Simulation summary

We ran DFT (r2SCAN) on tetragonal K<sub>2</sub>W<sub>3</sub>O<sub>10</sub> in #139 and found that its magnetic moment is 0.00 Bohr magnetons per atom.

When tetragonal Cs<sub>4</sub>BSe<sub>2</sub>I<sub>3</sub> in #123 is calculated with DFT (r2SCAN), the ΔE<sub>f</sub> is -1.35 eV atom⁻¹.

When Zn2Si2AsP3 in C2 is calculated with an optimally tuned hybrid (PBE-based), the optimally tuned short-range exact-exchange fraction is 23.5 % and the spread of the WF selected for tuning is 3.12 Å².

When Ta6Ni16Si7 in Fm-3m is calculated with PBEsol, quasi-harmonic to first order, the average linear thermal expansion coefficient at 300 K (PBEsol) is 8.4 ppm/°C, the PBEsol mean coefficient of linear thermal expansion (CLTE) between 300 and 1000 K is 9.2 ppm/°C, the mode-averaged Grüneisen parameter at 300 K calculated with the PBEsol functional is 1.94 and the thermal pressure coefficient αK_T at 300 K (PBEsol) is 6.13 MPa/K.